Calculated properties

- ZnHgSTe (R3m): PBE formation energy from the elements -0.34 eV atom⁻¹